With MS1, we obtain for substitutional Sn on the Zn site in ZnTe in P6$_4$22, no. 181 (sublattice concentration 1/12) a theoretical maximum bandgap in the neighbourhood of the Fermi energy of 0.282 eV and a theoretical occupied-unoccupied gap of 0.282 eV. Experimentally, undoped ZnTe (cubic, F-43m) has a band gap of 2.2 eV (298 K). Calculations on substitutional Cu on the Ta site (3-fold site) in epsilon-TaN in P$\bar{6}$2m, no. 189 (sublattice concentration 1/18) with r²SCAN yield a unit-cell parameter a of 5.200 angstrom, a c of 2.898 angstrom, a mean dopant–neighbour distance over the 3 closest atoms of 2.036 angstrom and a relative change in mean atomic volume of -0.415 %. Calculations on Ta$_8$Nb$_3$ in C2/m, no. 12 with r²SCAN yield a shortest interatomic distance of 2.824 angstrom. Calculations on the neutral Si self-interstitial in Hf$_4$SiN$_3$ in P6$_3$/mmc, no. 194 (48-atom host supercell, chemical potentials taken from the elemental phases) with HSE (remark: doubtful: it includes the strain energy of another functional's geometry) yield a defect formation enthalpy ΔH$_f$ of 1.15 eV. With GGA-PBEsol, we obtain for B24AuSi7 in P1 (middle pair) (remark: doubtful: the cell isn't fully relaxed) a binding energy E$_b$ of the defect pair (negative for attraction) of -0.920 eV. With PET-OMAD-S (machine-learned potential), we obtain for BaSrAgB2S6 in Cm (remark: doubtful: the cell and its end members may not have kept one structure) a formation energy referenced to the C2/m phases of Ba$_2$AgB$_2$S$_6$ and Sr$_2$AgB$_2$S$_6$ of 2.065 meV/atom. With mBEEF, we obtain for D019 MoIr$_3$ (0001) (slab thickness = 4.4 Å) (remark: doubtful: it includes the strain energy of another functional's geometry) a specific surface energy of 2.69 J m⁻². Calculations on AcOH (10$\bar{1}$0) in R$\bar{3}$m, no. 166 (slab thickness = 7.2 Å) with GGA-PBEsol yield a slab thickness between the outermost nuclei of 6.408 angstrom and a shortest interatomic distance of 2.141 angstrom. With HSE, we obtain for Hf$_3$Fe$_2$Cu (110) in P4/mmm, no. 123 (slab thickness = 6.6 Å) a theoretical E$_{gap}$ of 0.00 eV. Calculations on a 2D sheet of ReSeTe in P$\bar{1}$, no. 2 (thickness 1 layer) with MS-B86bl yield a theoretical E$_g$^dir of 1.273 eV. Calculations on substitutional Mo on the vanadium site in Sr$_3$MgV$_2$O$_9$ in P$\bar{3}$m1, no. 164 (sublattice concentration 1/6) with SCAN0 (remark: doubtful) yield a theoretical maximum bandgap in the neighbourhood of the Fermi energy of 1.780 eV and a theoretical occupied-unoccupied gap of 1.780 eV. With HSE06+D3(BJ), we obtain for Sb substituting for Bi in BiTeO3I in P21/c (1 in 4) a theoretical maximum bandgap in the neighbourhood of the Fermi energy of 3.114 eV and a theoretical occupied-unoccupied gap of 3.114 eV.